(110) tetragonal ordered PdIn$_{0.5}$Al$_{0.5}$ surface in P4/mmm, t$_{film}$ = 4.3 Å | hybrid DFT (HSE06) | computed electronic band gap 0.00 eV
(110) tetragonal SnCuSb$_2$ surface in I-42d, t$_{film}$ = 10.9 Å | DFT-PBEsol | computed electronic band gap 0.00 eV